DFT results

harmonic transition-state theory on RPBE//rev-vdW-DF2 predicts that cyclo[C(CH2CH2)CH(O)CHCHCHCH]_ad + O_ad → cyclo[C(CH2CH)CH(O)CHCHCHCH]_ad + OH_ad on the (10-11) surface of Ru has a log10 of the forward rate constant in site⁻¹ s⁻¹ at 200 °C and unit coverages of 0.3, a log10 of the forward rate constant in site⁻¹ s⁻¹ at 300 °C and unit coverages of 2.6, a log10 of the forward rate constant in site⁻¹ s⁻¹ at 400 °C and unit coverages of 4.2 and a log10(k_rev/s⁻¹) at 300 °C, per site at unit coverages of 5.0.

harmonic transition-state theory on r²SCAN+rVV10//rev-vdW-DF2 gives CH2NH(ads) → CHNH(ads) + H(ads) on the Rh(111) surface (remark: the same calculation in rev-vdW-DF2 missed its lab check on barriers; the slab's lower magnetic state isn't used) a log10 of the forward rate constant in s⁻¹ at 200 °C of 10.2, a log10 of the forward rate constant in s⁻¹ at 300 °C of 10.7, a log10 of the forward rate constant in s⁻¹ at 400 °C of 11.1, a log10(k_rev/s⁻¹) at 300 °C, per site at unit coverages of 6.4 and a reactive sticking coefficient at 300 °C (log10) of 0.0.

harmonic transition-state theory on r²SCAN+rVV10//rev-vdW-DF2 predicts that CH3Cl(ads) → CH3(ads) + Cl(ads) on the Mo(321) surface (remark: the same calculation in rev-vdW-DF2 missed its lab check on barriers) has a log10 of the forward rate constant in s⁻¹ at 200 °C of 10.9, a log10 of the forward rate constant in s⁻¹ at 300 °C of 11.3, a log10 of the forward rate constant in s⁻¹ at 400 °C of 11.5, a log10(k_rev/s⁻¹) at 300 °C, per site at unit coverages of -15.3 and a reactive sticking coefficient at 300 °C (log10) of 0.0.

harmonic transition-state theory on r²SCAN+rVV10//rev-vdW-DF2 gives the reaction Al(CH3CH(CH2)CH3)2(Cp)* → Al(CH3CH(CH2)CH3)2* + (Cp)* on Al-terminated θ-CuAl2(001) (remark: the same calculation in rev-vdW-DF2 missed its lab check on barriers; an earlier saddle may be higher; no saddle was found on the path) a log10 of the forward rate constant in s⁻¹ at 200 °C of 12.6, a log10 of the forward rate constant in s⁻¹ at 300 °C of 12.7, a log10 of the forward rate constant in s⁻¹ at 400 °C of 12.8, a log10(k_rev/s⁻¹) at 300 °C, per site at unit coverages of 9.4 and a reactive sticking coefficient at 300 °C (log10) of 0.0.

harmonic transition-state theory on optB88-vdW//rev-vdW-DF2 gives the reaction Ir(MeCp)(chd)* + O* → Ir(cyclo[C(CH2)CHCHCHCH])(chd)* + OH* on Ir(111) precovered with 5.0 O per nm² (1.61 nm² cell, chd: 1,3-cyclohexadiene) (remark: the same calculation in rev-vdW-DF2 missed its lab check on clean surfaces' barriers; may be too fast, as any rise to the separated fragments isn't counted) a log10 of the forward rate constant in site⁻¹ s⁻¹ at 200 °C and unit coverages of -0.9, a log10 of the forward rate constant in site⁻¹ s⁻¹ at 300 °C and unit coverages of 1.4 and a log10 of the forward rate constant in site⁻¹ s⁻¹ at 400 °C and unit coverages of 3.0.

harmonic transition-state theory on rev-vdW-DF2 gives the reaction Cu(CH3CH(CH3)NC(CH3)NC(CH3)CH3)* → Cu* + CH3CH(CH3)NC(CH3)NC(CH3)CH3* on Cu(111) (remark: this method missed its lab check on barriers) a log10 of the forward rate constant in s⁻¹ at 200 °C of -0.9, a log10 of the forward rate constant in s⁻¹ at 300 °C of 1.1, a log10 of the forward rate constant in s⁻¹ at 400 °C of 2.5 and a log10(k_rev/s⁻¹) at 300 °C, per site at unit coverages of 10.3.

harmonic transition-state theory on RPBE//rev-vdW-DF2 gives H atom transfer from adsorbed SiHBr to the Si-terminated C54-TiSi2(111) surface, leaving SiBr* a log10 of the forward rate constant in s⁻¹ at 200 °C of 6.2, a log10 of the forward rate constant in s⁻¹ at 300 °C of 7.4, a log10 of the forward rate constant in s⁻¹ at 400 °C of 8.3 and a log10(k_rev/s⁻¹) at 300 °C, per site at unit coverages of 9.3.

harmonic transition-state theory on RPBE//rev-vdW-DF2 gives MoO(OH)Br2* → MoOBr2* + OH* on Si-terminated tetragonal MoSi2(112) (remark: the surface itself rearranges) a log10 of the forward rate constant in s⁻¹ at 200 °C of 12.4, a log10 of the forward rate constant in s⁻¹ at 300 °C of 12.5, a log10 of the forward rate constant in s⁻¹ at 400 °C of 12.5 and a log10(k_rev/s⁻¹) at 300 °C, per site at unit coverages of 3.8.